At the r2SCAN-D4//ωB97X-D3(BJ) level, the Ir(CO) + C2H4 dissociation channel of the isolated Ir(C2H4)(CO) molecule (remark: not checked against measurements) shows a bond dissociation energy (BDE) at 0 K of 1.78 eV.

According to HSE06//r2SCAN+rVV10, a rearranged OH-bearing amorphous InGaZnO4 slab with 5.2 F atoms per nm² in place of OH (surface unit cell of 1.16 nm²) (remark: one patch of a glass that a learned potential made) has a vacuum level shift relative to the unmodified surface, referenced to the electrostatic potential deep in the slab of 1.44 eV.

According to PBEsol, polar orthorhombic (Pca21) HfO2 with Al on 6.25% of the cation sites and compensating vacancies on 1.56% of the O sites ((001) film, 0% biaxial strain, Hf30Al2O63 SQS cell, homogeneous polarization switching via Pbcm with O crossing the cation planes) (remark: the same calculation in r2SCAN+rVV10 missed its lab check; real films switch at far lower fields) has an intrinsic coercive field from the maximum slope of the switching path, forward of 19.3 MV/cm and an intrinsic Ec from the steepest slope of the path (backward) of 16.1 MV/cm.

According to PBEsol, rock salt GaN with In on 8.33% of the cation sites (stress-free, one quasi-random Ga44In4N48 cell) (remark: the same calculation in r2SCAN+rVV10 missed its lab check) has a ΔE vs. wurtzite (B4) of 831.4 meV per formula unit.

At the ωB97X-D3(BJ) level, gaseous TiCp2Cl2 (name: dichlorobis(cyclopentadienyl)titanium) shows a Cp(centroid)–Ti–Cp(centroid) angle of 132 °.

According to HSE06, Cu incorporated on the B sublattice in h-BN has a nearest-neighbour Cu–N distance, charge state -2 of 1.91 Å and a Cu displacement from the ideal lattice site, charge state -2 of 1.37 Å.

According to r²SCAN, Ga on Si's site in GeSi3 [P-4m2] (an ordered alloy, on the 2g site with 2 Si + 2 Ge neighbours at a mean 2.38 Å) (remark: may be far off, from a poor partition) has a Bader charge of the Ga atom in charge state -1 of 0.27 e.

At the HSE06 on r2SCAN geometries level, an O atom (bonded to 3 In and 1 Zn; 2.78 Å from the defect) at interstitial H (charge -1; as H on metal; nearest metals In at 1.9 Å, In at 2.0 Å, In at 2.7 Å, Zn at 2.9 Å and In at 3.2 Å) in amorphous In-Ga-Zn oxide (In:Ga:Zn = 3:1:1) (remark: such values missed their lab check; a learned potential made the glass; usually not the lowest form at this charge; includes a lasting rearrangement of the glass) shows a ¹⁷O quadrupole coupling constant (C_Q) of -1.03 MHz.

At the r2SCAN with semicore states level, an O atom (bonded to 2 Ga and 1 Zn at 1.85 to 2.00 Å) in amorphous indium gallium zinc oxide with an atomic ratio of In:Ga:Zn = 1:2:1 (defect-free, melt-quenched sample 2) (remark: such values missed their lab check; a learned potential made the glass) shows a ¹⁷O quadrupole coupling constant (C_Q) of 6.26 MHz.

According to r²SCAN, Ti incorporated on the In sublattice in InAs (defect charge of +1) (remark: the host's gap nearly or wholly closes in this functional) has an isotropic on-site force constant of Ti of 11.1 eV/Å².

According to LC-ωPBE-D3(BJ)/SMD//B3LYP-D4, Ge(OH)3–SnH3 + H2O (aqueous Ge–Sn cleavage, GeSn cluster model) (neat H₂O, associative path, 3 added explicit H₂O) (remark: this method missed its lab check; in ωB97M-V/SMD it lies below a neighboring minimum, so is no barrier from that side) has a G(TS1) − ΣG(isolated reactants) at 25 °C (Ge–O bond formation and 2 H transfers) of 89.8 kJ/mol.

At the RPBE//rev-vdW-DF2 level, the surface reaction CH3(a) → CH2(a) + H(a) on the Si termination of TiSi(210) (unit cell axes b < c < a) (remark: not checked against measurements) shows a ΔEr (each adsorbed species calculated separately) of 0.13 eV.

According to r2SCAN-D4//ωB97X-D3(BJ), Y–I bond cleavage on electron attachment to gas-phase YI giving I⁻ and neutral Y (remark: not checked against measurements; an atom's spin-orbit lowering may be too small) has a thermochemical threshold Eth(0 K) of 0.41 eV.

At the ωB97M-V//ωB97X-D3(BJ) level, the gas-phase dissociation ScMe2(OH) → ScMe(OH) + CH3 (remark: not checked against measurements) shows a bond dissociation energy (BDE) at 0 K of 2.97 eV.

At the HSE06 level, an O-vacancy complex with 2 N in place of 2 neighboring O, near the interface between amorphous Al2O3 and the amorphous InGaZn4O7 beneath it (a-Al2O3 side of interface 1, d = 0.2 Å) (remark: one site in one model; this method missed its lab check) shows an isotropic 67Zn hyperfine parameter at the most spin-polarized atom in charge state -1 of 389.3 MHz.

At the DD-r2SCAN + one-dimensional multiphonon theory with HSE06 coupling level, B incorporated on the Si sublattice in 4H-SiC [#186] (h configuration on the Si sublattice, M(q = 0) = 1 μ_B, M(q = -1) = 0 μ_B) (remark: such values missed their lab check badly, and real capture can be far faster) shows an electron capture cross-section σn at 300 K via direct multiphonon emission, defect charge q = 0 before capture of 4.2e-24 cm².

According to r2SCAN with HSE06 band edges, substitutional Na in Ge (Δμi = 0 for all elements, relative to the elemental phases) (remark: an unsure finite-size correction; not checked against measurements) has a midgap formation energy of 2.70 eV and a thermodynamically stable charge state at EF = E_VBM + Eg/2 of -1 e.

According to CCSD(T)//PBE0-D3(BJ), the gas-phase reaction TaEt4 → TaEt3 + Et (remark: a ground state's spin is unsure) has a ΔH_diss(298 K) of the bond of 265.8 kJ/mol.

At the PBE0-D3(BJ)/SMD//B3LYP-D4 with no outer waters level, the aqueous-phase ligand exchange equilibrium [Fe(H2O)6]³⁺ + C6H5N3 ⇄ [Fe(C6H5N3)(H2O)5]³⁺ + H2O (ligand, in any protonation state: benzotriazole) (remark: the same calculation in ωB97M-V/SMD missed its lab check; the method's mean absolute error on like measurements is 8.8 log units) shows a log K for binding at 25 °C of 1.4.

At the HISS + transition-state theory with r2SCAN prefactors level, oxygen vacancy in amorphous In–Zn–O (In:Zn = 1:2) (realization no. 5 of the 156-atom cell) (remark: a learned potential made the glass; not checked against measurements) shows an Ea of defect diffusion in charge state +2, 100–400 °C of 1.32 eV and a lg(D0 / cm² s⁻¹), charge state +2, Arrhenius fit over 100–400 °C of -0.9.

At the r2SCAN+rVV10//rev-vdW-DF2 level, the elementary step SiClN(CH3)2* + * → N(CH3)2* + SiCl* on Si-terminated TaSi2(10-12) (remark: not checked against measurements) shows a ΔEr (each adsorbed species calculated separately) of -0.26 eV.

At the transition-state theory on r2SCAN+rVV10 level, a single Mo adatom on Cu(110) (remark: this method missed its lab check on barriers; the adatom is metastable, as it's lower once it enters or rearranges the surface; functionals disagree on its spin; the prefactor is assumed, and may be tenfold off) shows an exchange rate per path with a surface atom at 25 °C of 1.7e+08 s⁻¹, an exchange rate per path with a surface atom at 100 °C of 1.1e+09 s⁻¹, an exchange rate per path with a surface atom at 250 °C of 8.6e+09 s⁻¹ and an exchange rate per path with a surface atom at 400 °C of 2.7e+10 s⁻¹.

According to HSE06 ΔSCF on r2SCAN geometries, N on O's site next to a vacancy of O in rutile GeO2 [P42/mnm] (charge +1, atom: N with 3 Ge at 1.79 to 1.93 Å, part of the defect) (remark: such values missed their lab check) has a N 1s BE shift referenced to the nitrogen-on-oxygen defect with charge -1 of 1.55 eV.

At the transition-state theory on r2SCAN+rVV10 level, the reaction SiH3CH3(g) → SiH2CH3* + H* (dissociative adsorption; SiH2CH3 goes to the Ge atom and H to the B atom) at the two atoms of one dimer (bare Ge and bare B) on clean Ge(001)-2×1 (2.56 nm² cell) (remark: this method missed its lab check on barriers; a barrierless path may exist; a higher saddle may lie on the way; a lower path may exist; the saddle covers only a later part of the step; the saddle may be that of another motion) shows a log10 of the gas-surface reaction rate in s⁻¹ per free site at a reactant gas pressure of 1 Torr and 500 °C of 4.7, a log10 of the rate coefficient in s⁻¹ for crossing the barrier from the path's starting point at 300 °C of 11.9, a log10 of the rate coefficient in s⁻¹ for crossing the barrier from the path's starting point at 400 °C of 12.0 and a log10 of the rate coefficient in s⁻¹ for crossing the barrier from the path's starting point at 500 °C of 12.1.